{"compound": "amorphous Ga-Zn-O with Ga:Zn = 1:2", "system": "O atom (bonded to 1 Ga and 3 Zn; 2.73 Å from the defect) at an O vacancy holding one H (charge +1; as H on metal; the missing O was bonded to 1 Ga and 3 Zn; nearest metals Ga at 1.9 Å, Zn at 2.0 Å, Zn at 2.5 Å, Zn at 2.6 Å and Zn at 3.5 Å)", "method": "r2SCAN", "remark": "such values missed their lab check; a learned potential made the glass", "¹⁷O quadrupolar coupling constant C_Q [MHz]": 3.23, "electric field gradient asymmetry parameter": 0.44}
{"compound": "Si(100)-(2×1):H with one H per dimer Si atom", "system": "one impact of a neutral 50 eV Ar atom, incident along the normal, on a line that passes 0.35 Å from H 1.4 Å above the top and 0.28 Å from Si at the top, slab at 0 K, at the moment of the greatest force on the projectile", "method": "r2SCAN+rVV10 on r2SCAN geometries", "remark": "not checked against measurements; one trajectory, not a mean", "E_pot relative to the resting slab plus the isolated projectile [eV]": 18.18}
{"compound": "4H-SiC", "space_group": "P63mc", "system": "interstitial Ir, 4H polytype, charge +2, spin 1/2, about Cs symmetry, nucleus: C with 4 Si at 1.86 to 2.04 Å and 1 Ir at 2.22 Å, 2.22 Å from the atom with the most spin", "method": "r2SCAN on HSE06 geometries", "remark": "this charge is never the stable one; sensitive to the k-mesh; in a test radical the isotropic part was over 25% off the all-electron value", "A_iso(¹³C) [MHz]": 37.4, "anisotropic ¹³C HFC A_aniso (A∥ = A_iso + 2A_aniso) [MHz]": 5.90}
{"compound": "CoCp(CO)2 adsorbed on bare GaN(10-10)", "system": "coverage 1.01 per nm², intact", "method": "rev-vdW-DF2//r2SCAN+rVV10", "remark": "not checked against measurements", "energy of adsorption, negative when adsorption is favorable [eV]": -2.50}
{"compound": "a shorted capacitor of polar (Pca21) Hf0.5Zr0.5O2 (001) between W(110) electrodes", "system": "8 cation planes thick, ordered alloy, bcc W strained to fit the film, abrupt single-domain model, polarization counted from cubic fluorite, with V in place of all the outermost cations and 1/2 O added for each outermost cation at its top interface, polarized toward the top interface, planes counted from the interface that the polarization points away from", "method": "r2SCAN+rVV10", "remark": "not checked against measurements", "DOS at the Fermi level in cation layer 7 [per eV per cation]": 0.029, "DOS at the Fermi level in cation layer 8 [per eV per cation]": 1.7}
{"compound": "hydroxylated (-111) face of monoclinic-phase ZrO2 bearing 4.5 bridging OH groups per square nanometer", "system": "S atom (in OS; bonded to O, and to 2 O of the surface) of reacted SOCl2 (split into OS (on O and Zr), HCl (with H from the slab, on Zr) and Cl (on Zr)), coverage 0.75 per nm²", "method": "PBEsol ΔSCF on r2SCAN+rVV10 geometries", "remark": "its lab check passed, but had no case like this; other products may be lower", "binding energy Eb of the sulfur 2p3/2 level with respect to the vacuum level of the surface without adsorbates (calibrated to one measured line) [eV]": 171.91}
{"compound": "ZrSi2", "space_group": "Cmcm", "system": "dissolved Nb, rich limits set by the pure elements or spontaneous vacancies, ignoring other compounds", "method": "optB86b-vdW on r2SCAN geometries", "remark": "not checked against measurements", "equilibrium interstitial diffusion activation energy Q in the Zr-rich limit, measured from its lowest-energy site [eV]": 3.99, "equilibrium interstitial diffusion activation energy Q in the Si-rich limit, measured from its lowest-energy site [eV]": 5.46}
{"compound": "zinc-blende InP", "space_group": "F-43m", "system": "vacancy on In's site, charge -3", "method": "HSE06 (partly with r2SCAN force constants) + T-matrix", "remark": "not checked against measurements; the defect's scattering is probably a little low; a charged defect's resonance can depend on the cell's size; the change in the bonds probably reaches beyond the atoms calculated; from a small supercell, whose images affect the defect strongly; a lower structure may have been missed; this charge state may not be the stable one", "lowest resonance frequency of phonon scattering from scattering phase shifts, sharp and broad resonances alike [THz]": 3.0}
{"compound": "diamond(100)-(2×1), with one F on each dimer atom", "system": "etch step (*C)2CF2 + H(g) → (*C)CHF2 + *C• (H• breaking the C-C back bond; once the site has reacted with 1 F2), 1.01 nm² cell", "method": "transition-state theory on ωB97M-V//r2SCAN+rVV10 with a CCSD(T) cluster correction", "remark": "this method missed its lab check on barriers; semilocal DFT tends to lower or remove radicals' barriers", "log10 of the rate per empty site in s⁻¹ for gas-phase reactant at 1 Torr crossing the barrier at 25 °C": -25.7, "log10 of the rate per empty site in s⁻¹ for gas-phase reactant at 1 Torr crossing the barrier at 250 °C": -12.6, "log10 of the rate per empty site in s⁻¹ for gas-phase reactant at 1 Torr crossing the barrier at 600 °C": -5.6}
{"compound": "orthorhombic Ni2Si", "space_group": "Pnma", "system": "vacancy-mediated Pt diffusion, on Ni's site, paired with a vacancy of Ni, axes b < a < c", "method": "RPBE on r2SCAN geometries", "remark": "the same calculation in r2SCAN missed its lab check", "activation energy of diffusion at a fixed vacancy concentration [eV]": 0.99}
{"compound": "bare Pd(111)", "system": "Hf atom (bonded to 4 N, and to 2 Pd of the surface) of intact adsorbed Hf(NMe2)4, coverage 0.95 per nm²", "method": "PBEsol ΔSCF on r2SCAN+rVV10 geometries", "remark": "its lab check passed, but had no case like this; its calibration, in a metal, may not carry over; less sure for a transition metal in a compound", "binding energy of the Hf 4f7/2 photoemission line (zero at the Fermi level, calibrated using one measured line) [eV]": 14.90}
{"compound": "bare monoclinic-phase HfO2 (001) substrate", "system": "F atom (bonded to 2 Hf of the surface) of reacted F2 (split into 2 × F (on Hf)), coverage 0.95 per nm²", "method": "r2SCAN ΔSCF on r2SCAN+rVV10 geometries", "remark": "its lab check passed, but had no case like this; the surface is metastable, as it has a lower form; other products may be lower", "binding energy Eb of the fluorine 1s level with respect to the vacuum level of the surface without adsorbates (calibrated to one measured line) [eV]": 691.08}